Computed values

Crystal & Symmetry & Functional & Result \\
\hline
La$_{4}$AlSbN & Cmcm & r²SCAN+rVV10 & states at the Fermi level per eV per atom of its element (La 5d) 0.85; states at the Fermi level per eV per atom of its element (La 4f) 0.11; states at the Fermi level per eV per atom of its element (Al 3p) 0.65; states at the Fermi level per eV per atom of its element (Sb 5s) 0.009; states at the Fermi level per eV per atom of its element (Sb 5p) 0.093; states at the Fermi level per eV per atom of its element (N 2p) 0.064 \\
Rb3PaPu2Se6 & C2/m & r²SCAN+rVV10 & states at the Fermi level per eV per atom of its element (Pa 6d) 0.32; states at the Fermi level per eV per atom of its element (Pa 5f) 0.79; states at the Fermi level per eV per atom of its element (Pu 6d) 0.16; states at the Fermi level per eV per atom of its element (Pu 5f) 3.92; states at the Fermi level per eV per atom of its element (Se 4p) 0.023 \\
YRu$_{2}$SiP & I4mm & r2SCAN & states at the Fermi level per eV per atom of its element (Y 4d) 0.41; states at the Fermi level per eV per atom of its element (Ru 4d) 0.34; states at the Fermi level per eV per atom of its element (Si 3p) 0.11; states at the Fermi level per eV per atom of its element (P 3p) 0.11 \\
Ca$_{2}$CoNi$_{3}$Ge$_{4}$ & P$\bar{4}$m2 & r2SCAN & states at the Fermi level per eV per atom of its element (Ca 3d) 0.30; states at the Fermi level per eV per atom of its element (Co 3d) 0.65; states at the Fermi level per eV per atom of its element (Ni 3d) 0.43; states at the Fermi level per eV per atom of its element (Ge 4s) 0.029; states at the Fermi level per eV per atom of its element (Ge 4p) 0.34 \\
ZrCl & R$\bar{3}$m & r²SCAN+rVV10 & states at the Fermi level per eV per atom of its element (Zr 4d) 0.43; states at the Fermi level per eV per atom of its element (Cl 3p) 0.006 \\
MgAgAu$_{4}$ & C2/m & r2SCAN & states at the Fermi level per eV per atom of its element (Ag 4d) 0.045; states at the Fermi level per eV per atom of its element (Au 5d) 0.071 \\
Ba$_{4}$MgSn$_{3}$O$_{12}$ & Im$\bar{3}$m & r2SCAN & states at the Fermi level per eV per atom of its element (Ba 5d) 0.044; states at the Fermi level per eV per atom of its element (Sn 5s) 0.001; states at the Fermi level per eV per atom of its element (Sn 5p) 0.013; states at the Fermi level per eV per atom of its element (O 2p) 0.82 \\
RuIr & Pmma & r2SCAN & states at the Fermi level per eV per atom of its element (Ru 4d) 0.96; states at the Fermi level per eV per atom of its element (Ir 5d) 0.68 \\
SrPdSn$_{6}$ & Amm2 & r2SCAN & states at the Fermi level per eV per atom of its element (Sr 4d) 0.35; states at the Fermi level per eV per atom of its element (Pd 4d) 0.17; states at the Fermi level per eV per atom of its element (Sn 5s) 0.061; states at the Fermi level per eV per atom of its element (Sn 5p) 0.40 \\
Ba$_{2}$Zn$_{5}$Sn$_{3}$ & Ibam & r2SCAN & states at the Fermi level per eV per atom of its element (Ba 5d) 0.37; states at the Fermi level per eV per atom of its element (Zn 3d) 0.008; states at the Fermi level per eV per atom of its element (Sn 5s) 0.036; states at the Fermi level per eV per atom of its element (Sn 5p) 0.40 \\
BaIrAuSb$_{2}$ & P4/nmm & r²SCAN+rVV10 & states at the Fermi level per eV per atom of its element (Ba 5d) 0.28; states at the Fermi level per eV per atom of its element (Ir 5d) 0.42; states at the Fermi level per eV per atom of its element (Au 5d) 0.091; states at the Fermi level per eV per atom of its element (Sb 5s) 0.035; states at the Fermi level per eV per atom of its element (Sb 5p) 0.38 \\
Fe$_{2}$HfSn & Fm$\bar{3}$m & r2SCAN & states at the Fermi level per eV per atom of its element (Fe 3d) 0.91; states at the Fermi level per eV per atom of its element (Hf 5d) 0.21; states at the Fermi level per eV per atom of its element (Sn 5s) 0.008; states at the Fermi level per eV per atom of its element (Sn 5p) 0.092 \\
Y$_{6}$AgAl$_{5}$ & Cmmm & r2SCAN & states at the Fermi level per eV per atom of its element (Y 4d) 0.62; states at the Fermi level per eV per atom of its element (Ag 4d) 0.11; states at the Fermi level per eV per atom of its element (Al 3p) 0.22 \\
Mg$_{3}$Rh$_{2}$In$_{7}$ & C2/c & r2SCAN & states at the Fermi level per eV per atom of its element (Rh 4d) 0.41; states at the Fermi level per eV per atom of its element (In 5s) 0.060; states at the Fermi level per eV per atom of its element (In 5p) 0.30 \\
GdV$_{2}$Al$_{20}$ & Fd$\bar{3}$m & r2SCAN & states at the Fermi level per eV per atom of its element (Gd 5d) 0.47; states at the Fermi level per eV per atom of its element (Gd 4f) 0.11; states at the Fermi level per eV per atom of its element (V 3d) 0.71; states at the Fermi level per eV per atom of its element (Al 3p) 0.18 \\
HfTiMo & Amm2 & r2SCAN & states at the Fermi level per eV per atom of its element (Hf 5d) 1.21; states at the Fermi level per eV per atom of its element (Ti 3d) 1.28; states at the Fermi level per eV per atom of its element (Mo 4d) 0.56 \\